An In atom (neighbours O at 2.09, 2.12, 2.19, 2.19, 2.25 and 2.29 Å; nearest metal Ga at 2.77 Å; 2.64 Å from the defect) at interstitial H (charge 0; as H on metal; nearest metals Zn at 1.7 Å, In at 2.6 Å, In at 2.7 Å, Zn at 3.0 Å and Ga at 3.0 Å) in amorphous 3:1:2 indium-gallium-zinc oxide was studied in r2SCAN (remark: a learned potential made the glass; the structure isn't a minimum in HSE06; this form is never the stable one in HSE06), where its net s spin on the atom (in its PAW sphere) equals -0.003 electrons, its net p spin on the atom (in its PAW sphere) equals -0.003 electrons and its net d spin on the atom (in its PAW sphere) equals 0.000 electrons.
the loss of one H atom from adsorbed BH3 to the Ru(0001) surface, leaving BH2* and H*, at a chlorine precoverage of 5.9 atoms per nm² (1.02 nm² cell) was studied in rev-vdW-DF2 (remark: this method missed its lab check on clean surfaces' barriers), where its activation barrier from the adsorbed reactant equals 0.22 eV, its reverse activation barrier from the separately adsorbed products equals 0.48 eV and its energy of the transition state less that on the clean surface, both relative to the gas equals 0.70 eV.
Within ωB97M-V/SMD//B3LYP-D4 with no outer waters, the aqueous equilibrium [Zn(H2O)6]²⁺ + C2H4O7P2⁴⁻ ⇌ [Zn(C2H4O7P2)(H2O)3]²⁻ + 3 H2O (ligand, in any protonation state: 1-hydroxyethane-1,1-diphosphonate) (remark: this method missed its lab check; the method's mean absolute error on like measurements is 8.1 log units) is found to have a log10 of the binding constant at 25 °C of 27.8 and a standard Gibbs energy of reaction at 25 °C of -158.7 kJ/mol.
Ti substitution for Si at the Σ11 (113)[1-10] symmetric tilt GB in fluorite CoSi2 (substituting on the most open Si site, one solute atom per 0.94 nm²) was studied in r2SCAN (remark: not checked against measurements), where its segregation energy from a substitutional site in bulk CoSi2 (negative if bound) equals 0.00 eV.
The reaction Mo(PhEt)2 → Mo(PhEt)* + PhEt (Mo(PhEt)2 = bis(ethylbenzene)molybdenum) on (3 NH2 + 1 NH3) per 4 top Al atoms on AlN(0001) (1.00 nm² cell, gas at 10 Pa) was studied in transition-state theory on r²SCAN+rVV10 (remark: this method missed its lab check on sticking probabilities; a lower path may exist; from a constrained structure, not a true saddle; the polar slab has an unscreened field; with estimated vibrations), where its Arrhenius activation energy of the reaction from the adsorbed state (250 °C) equals 1.48 eV, its log10 of the prefactor of the reaction from the adsorbed state in s⁻¹ (250 °C) equals 11.1 and its log10 of the rate constant of the reaction from the adsorbed state in s⁻¹ (250 °C) equals -3.2.
Within HSE06 on r²SCAN+rVV10 geometries, wurtzite AlN with La on 16.7% of the cation sites, with the dopants filling whole columns along c (stress-free, Al40La8N48 cell, lowest unconstrained path found for polarization reversal in 48 formula units) is found to have a theoretical band gap (at the transition state) of 3.50 eV.
SiH3 adlayer on Si-terminated C54-TiSi2(111) (1.36 nm² cell) was studied in RPBE//rev-vdW-DF2 (remark: not checked against measurements; the surface itself rearranges; at best metastable in rev-vdW-DF2), where its mean formation energy per adsorbate (8.8 per nm², against SiH4(g) and H2(g)) equals 0.30 eV.
The reaction Hf(py)* + pyridine(g) → Hf(py)2* (py = pyridine) at a top Hf atom (originally bonded to 4 O and 3 Cl) on chlorinated m-HfO2(-111) with 9.2 Cl/nm² (1.31 nm² cell) was studied in ωB97M-V//r²SCAN+rVV10 (remark: not checked against measurements; a state may be metastable; crowded by its periodic images; includes the strain of a crowded layer; may include a rearrangement of the surface), where its reaction energy of the ligand's uptake equals -0.99 eV.